{"compound": "Au5SrZn", "space_group": "I-4m2, No. 119", "method": "GGA-PBEsol", "formation energy from the elements [eV atom⁻¹]": -0.41}
{"compound": "β-MgMoO4", "lab value": "formation enthalpy = -329.9 kcal/mol (298 K)", "method": "HSE06", "remark": "doubtful: it includes the strain energy of another functional's geometry", "formation energy from the elements [eV atom⁻¹]": -2.31}
{"compound": "Nb3O10V", "space_group": "Pm, No. 6", "method": "LDA", "remark": "doubtful: it includes the strain energy of another functional's geometry", "formation energy from the elements [eV atom⁻¹]": -2.87}
{"compound": "Li5NaO6", "space_group": "R32, No. 155", "method": "r²SCAN", "formation energy from the elements [eV atom⁻¹]": -1.45}
{"compound": "MoSe4Ta", "space_group": "Pmma, No. 51", "method": "GGA-PBEsol", "remark": "doubtful: it includes the strain energy of another functional's geometry", "formation energy from the elements [eV atom⁻¹]": -0.76}
{"compound": "GaNbZr", "space_group": "P4/nmm, No. 129", "method": "GGA-PBEsol", "formation energy from the elements [eV atom⁻¹]": -0.47}
{"compound": "Mo2S4Te2W", "space_group": "Cm, No. 8", "system": "isolated sheet, 1 layer", "method": "SOGGA", "remark": "doubtful: it includes the strain energy of another functional's geometry", "formation energy from the elements [eV atom⁻¹]": -0.70}
{"compound": "BaCa3N2Sb2Sr2", "space_group": "Fmmm, No. 69", "method": "r²SCAN+D3(BJ)-ATM", "formation energy from the elements [eV atom⁻¹]": -1.19}
{"compound": "Y2GeCl2", "space_group": "P-3m1", "method": "LDA", "remark": "doubtful: it includes the strain energy of another functional's geometry", "formation energy from the elements [eV atom⁻¹]": -1.82}
{"compound": "BaIrP", "space_group": "Cmce, No. 64", "method": "GGA-PBEsol", "formation energy from the elements [eV atom⁻¹]": -0.97}
{"compound": "AgCu3P4Se4", "space_group": "Pm, No. 6", "method": "r²SCAN", "formation energy from the elements [eV atom⁻¹]": -0.15}
{"compound": "Al4As3Sb", "space_group": "Cm", "method": "OFR2", "remark": "doubtful: it includes the strain energy of another functional's geometry", "formation energy from the elements [eV atom⁻¹]": -0.43}
{"compound": "Al5Mn", "space_group": "P-62m, No. 189", "method": "LDA", "remark": "doubtful: it includes the strain energy of another functional's geometry", "formation energy from the elements [eV atom⁻¹]": -0.13}
{"compound": "GeHfO4", "space_group": "P4/nbm, No. 125", "method": "GGA-PBEsol", "formation energy from the elements [eV atom⁻¹]": -2.63}
{"compound": "Bi2Ge2Se5", "space_group": "P-3m1, No. 164", "method": "r²SCAN+rVV10", "formation energy from the elements [eV atom⁻¹]": -0.31}
{"compound": "Fe5PtPd2Ni2", "space_group": "P4mm", "method": "r²SCAN+rVV10", "formation energy from the elements [eV atom⁻¹]": -0.13}